According to PBEsol, LaNi4Co in Cmmm has an E$_{form}$ of -0.20 eV/atom. As measured, LaNi4Co (CaCu5 type, P6/mmm) has a formation enthalpy of -147.3 kJ/mol (298 K).

According to LDA, Cd4AsSe2I in Aem2 (remark: doubtful: it includes the strain energy of another functional's geometry) has an E$_{form}$ of -0.39 eV/atom.

At the r2SCAN level, MgYCu$_{2}$ in Fm-3m shows an E$_{form}$ of -0.18 eV/atom.

According to LDA, V2WC2 in Cmc21 (remark: doubtful: it includes the strain energy of another functional's geometry) has an E$_{form}$ of -0.39 eV/atom.

At the PBEsol level, InAl$_{3}$AsPSb$_{2}$ in I2$_{1}$2$_{1}$2$_{1}$ shows an E$_{form}$ of -0.20 eV/atom.

At the r2SCAN+D4 level, indium selenide bromide in P6$_{3}$mc shows an E$_{form}$ of -0.92 eV/atom.

At the HSE06 level, GaAl$_{4}$PSb$_{4}$ in R3m (remark: doubtful: it includes the strain energy of another functional's geometry) shows an E$_{form}$ of -0.31 eV/atom.

At the SevenNet-l3i5 (machine-learned potential) level, Cd4N3 in I4/mmm shows an E$_{form}$ of 0.74 eV/atom.

At the r2SCAN level, Ag$_{5}$F$_{4}$I in I4/m shows an E$_{form}$ of -1.01 eV/atom.

According to LDA, MgHgPt$_{3}$Si in R3m (remark: doubtful: it includes the strain energy of another functional's geometry) has an E$_{form}$ of -0.65 eV/atom.

According to PET-OMAD-S (machine-learned potential), WNb in Cmmm has an E$_{form}$ of -0.02 eV/atom.

At the PBEsol level, CaIrO3-type gallium(III) oxide shows an E$_{form}$ of -1.71 eV/atom. Experimentally, Ga2O3 (C2/m) has a formation enthalpy of -1080 kJ/mol (298 K).